Computed values

* amorphous 5:1:6 indium-gallium-zinc oxide, O atom (of those within 4 Å) whose 1s level changes most at an O vacancy (charge 0): HSE06 on r2SCAN geometries (remark: such values missed their lab check; a learned potential made the glass; some sites may ionize in a larger cell; some sites include a lasting rearrangement of the glass) mean abs(C_Q) of ¹⁷O over 26 sites 3.09 MHz, minimum magnitude of the ¹⁷O quadrupolar coupling constant C_Q over 26 sites 0.73 MHz, ¹⁷O C_Q magnitude (max of 26 sites) 6.37 MHz, SD (1σ) of abs(C_Q) for ¹⁷O over 26 sites 1.39 MHz, average absolute ¹⁷O quadrupole coupling constant C_Q for the 3 sites where O is bonded to 1 Ga and 3 Zn 2.09 MHz, ⟨abs(C_Q)⟩ of ¹⁷O over 3 sites bonded to 2 In, 1 Ga and 1 Zn 2.48 MHz